First-principles data

According to r²SCAN, Ru at the bcc W Σ9 (114)[1-10] symmetric tilt GB (area per solute atom of 0.85 nm²) (remark: not checked against measurements) has a surface binding energy of the solute relative to a substitutional site in bulk W, negative for binding, at the most stable site on either fracture surface of -1.74 eV.